Calculated properties

DFT-r2SCAN run on YMn₂PN in Cmcm finished: elastic constant (C11) = 221 GPa, elastic constant (C12) = 76.2 GPa, elastic constant (C13) = 62.7 GPa, elastic constant (C22) = 213 GPa, elastic constant (C23) = 28.6 GPa, elastic constant (C33) = 245 GPa
DFT-r2SCAN run on Sc₂Ru₃Ir in P6₃/mmc finished: elastic constant (C11) = 328 GPa, elastic constant (C12) = 193 GPa, elastic constant (C13) = 140 GPa, elastic constant (C33) = 328 GPa, elastic constant (C44) = 54.0 GPa